Relaxed structures from a DFT study of the etch step (*GeH)(*Si)2SiH + H(g) → (*Si)2SiH2 + *GeH• (H• breaking the Si-Ge dimer bond, from the Si side) on Si0.5Ge0.5(100)-(2×1), with one H on each dimer atom

They can include metastable forms, forms that only their symmetry keeps from distorting, and reference structures, such as a clean host or a free molecule. Many lattices were held, and may come from another functional. Learned potentials proposed many of the starting structures, and made any amorphous part.

A slab (28 Ge, 25 H and 28 Si atoms, net moment 1 μB), relaxed in r2SCAN+rVV10 with the first 32 atoms held:
81
Lattice="11.0667 0 0 0 11.0667 0 0 0 25" pbc="T T F"
H 3.598 0.842 6.015
H 9.121 0.841 6.006
H 4.704 1.916 6.021
H 10.257 1.954 6.036
H 0.807 3.582 6.037
H 6.372 3.599 6.017
H 1.93 4.685 6.029
H 7.483 4.721 6.046
H 9.133 6.326 6.044
H 3.584 6.371 6
H 4.724 7.488 6.036
H 10.237 7.505 6.044
H 0.831 9.102 6.049
H 6.342 9.119 6.042
H 1.928 10.234 6.017
H 7.467 10.225 6.018
Ge 2.767 0 6.959
Ge 8.3 0 6.959
Si 0 2.767 6.959
Ge 5.533 2.767 6.959
Ge 2.767 5.533 6.959
Si 8.3 5.533 6.959
Si 0 8.3 6.959
Si 5.533 8.3 6.959
Si 1.383 1.383 8.343
Ge 6.917 1.383 8.343
Si 4.15 4.15 8.343
Ge 9.683 4.15 8.343
Si 1.383 6.917 8.343
Si 6.917 6.917 8.343
Ge 4.15 9.683 8.343
Ge 9.683 9.683 8.343
Si 2.73 2.789 9.674
Si 0.049 5.527 9.706
Ge 5.528 5.539 9.729
Ge 2.754 8.277 9.75
Si 8.277 8.292 9.687
Si 5.533 11.052 9.72
Ge 11.061 0.049 9.767
Ge 8.329 2.745 9.79
Ge 4.09 1.36 11.035
Ge 9.694 6.925 11.034
Si 1.366 4.119 11.097
Si 6.932 4.169 11.067
Si 1.395 9.705 11.065
Ge 6.912 9.663 11.13
Si 9.711 1.404 11.237
Ge 4.159 6.921 11.239
Ge 5.529 2.776 12.374
Si 8.282 5.549 12.366
Ge 0.024 8.369 12.441
Si 2.725 11.016 12.431
Si 0.044 2.788 12.558
Ge 2.718 5.458 12.595
Si 5.57 8.314 12.622
Ge 8.312 11.05 12.612
Si 1.42 1.32 13.839
Si 6.991 6.841 13.849
Ge 6.824 1.434 13.936
Ge 9.635 4.24 13.857
Ge 1.307 6.948 13.95
Si 9.739 9.643 13.935
Si 4.125 9.75 13.85
Ge 4.219 4.076 13.958
Si 4.993 0.454 15.125
Si 6.062 5.082 15.116
Ge 8.792 7.787 15.14
Si 11.027 0.072 15.202
Ge 3.249 2.177 15.16
Ge 7.774 3.323 15.162
Si 10.52 6.049 15.156
Ge 2.823 8.327 15.243
H 10.09 1.039 15.851
H 3.782 7.414 16.053
H 0.719 10.451 16.285
H 5.35 0.047 16.515
H 5.732 5.487 16.513
H 2.833 2.524 16.608
H 8.181 2.983 16.613
H 10.851 5.645 16.553
H 8.353 8.145 16.578

A slab (28 Ge, 25 H and 28 Si atoms, net moment 1 μB), relaxed in r2SCAN+rVV10 with the first 32 atoms held:
81
Lattice="11.0667 0 0 0 11.0667 0 0 0 25" pbc="T T F"
H 3.598 0.842 6.015
H 9.121 0.841 6.005
H 4.704 1.916 6.021
H 10.257 1.954 6.036
H 0.807 3.582 6.037
H 6.372 3.599 6.016
H 1.93 4.685 6.029
H 7.483 4.721 6.046
H 9.133 6.326 6.044
H 3.584 6.371 6
H 4.724 7.489 6.036
H 10.237 7.505 6.044
H 0.831 9.102 6.049
H 6.342 9.119 6.042
H 1.928 10.234 6.016
H 7.467 10.225 6.018
Ge 2.767 0 6.959
Ge 8.3 0 6.959
Si 0 2.767 6.959
Ge 5.533 2.767 6.959
Ge 2.767 5.533 6.959
Si 8.3 5.533 6.959
Si 0 8.3 6.959
Si 5.533 8.3 6.959
Si 1.383 1.383 8.343
Ge 6.917 1.383 8.343
Si 4.15 4.15 8.343
Ge 9.683 4.15 8.343
Si 1.383 6.917 8.343
Si 6.917 6.917 8.343
Ge 4.15 9.683 8.343
Ge 9.683 9.683 8.343
Si 2.73 2.79 9.675
Si 0.049 5.527 9.706
Ge 5.533 5.535 9.725
Ge 2.755 8.277 9.748
Si 8.277 8.291 9.688
Si 5.534 11.052 9.721
Ge 11.06 0.05 9.765
Ge 8.331 2.744 9.791
Ge 4.093 1.362 11.035
Ge 9.693 6.923 11.034
Si 1.364 4.118 11.097
Si 6.935 4.169 11.069
Si 1.396 9.705 11.06
Ge 6.913 9.663 11.132
Si 9.712 1.403 11.238
Ge 4.163 6.919 11.233
Ge 5.533 2.776 12.376
Si 8.281 5.549 12.37
Ge 0.023 8.37 12.436
Si 2.725 11.018 12.426
Si 0.043 2.787 12.559
Ge 2.723 5.455 12.589
Si 5.573 8.311 12.621
Ge 8.313 11.051 12.615
Si 1.423 1.321 13.837
Si 4.129 9.754 13.84
Ge 6.827 1.435 13.94
Ge 9.633 4.238 13.86
Si 6.992 6.84 13.854
Ge 1.305 6.942 13.937
Si 9.741 9.642 13.935
Ge 4.222 4.077 13.959
Si 4.995 0.452 15.124
Si 6.062 5.084 15.122
Ge 8.796 7.786 15.142
Si 11.048 0.056 15.201
Ge 3.252 2.177 15.159
Ge 7.774 3.324 15.17
Si 10.524 6.047 15.154
Ge 2.858 8.29 15.215
H 10.128 1.006 15.895
H 3.851 7.341 15.938
H 0.767 10.409 16.248
H 5.345 0.037 16.513
H 5.723 5.492 16.516
H 10.866 5.647 16.549
H 2.835 2.518 16.608
H 8.184 2.982 16.621
H 8.363 8.143 16.582
